DFT results

Compound & Space group & System & Theory & Result \\
\hline
Sr$_{2}$ZnO$_{3}$ & C2/c & - & DFT (r2SCAN) & rigidity modulus 46 GPa; elastic modulus 118 GPa \\
Li2SnSe3 & Cc & temperature: 300, mass of: Li, mass: 108.0 & Boltzmann equation in r2SCAN+rVV10, with Li's mass set to 108 & directionally averaged κ$_{L}$ at 300 K from the r2SCAN phonon BTE with one element's mass altered 1.37 W/mK; maximum directional κ$_{L}$ at 300 K from the r2SCAN phonon Boltzmann transport equation with one element's mass modified 1.67 W/mK; r2SCAN BTE phonon thermal conductivity κ$_{ph}$ in the direction of poorest heat conduction at 300 K, with one element assigned a different mass 1.16 W/mK; κ$_{L}$,max/κ$_{L}$,min at 300 K (r²SCAN, BTE, mass of one element modified) 1.44; κ$_{lat}$ (avg., isotopically pure, 300 K, r2SCAN-BTE, mass of one element modified) 1.40 W/mK; mean phonon Γ/ω at 300 K (r2SCAN BTE, atomic mass of one species altered) 3.02 % \\
TlSn$_{3}$Te$_{4}$ & Cmmm & (100) slab & r2SCAN+rVV10 & γ$_{surf}$ 0.36 J/m² \\
CaAl2(PO4)2F2 & C2 & - & Boltzmann equation in r2SCAN+U & coherence fraction κ$_{C}$/κ$_{L}$ at 300 K (r2SCAN+U, BTE) 7.50 %; κ$_{lat}$ anisotropy ratio (max/min) at 300 K from BTE calculations using r2SCAN with a Hubbard U correction 1.22; smallest principal value of the lattice thermal conductivity tensor at 300 K from the Boltzmann transport equation with r²SCAN+U 5.48 W/mK; r2SCAN+U BTE mode-averaged phonon linewidth normalized by frequency at 300 K 1.58 %; average lattice thermal conductivity at 300 K (r2SCAN+U) 5.91 W/mK \\